- Nb4O5 (space group I-4m2): r2SCAN net magnetization 0.00 μ_B/atom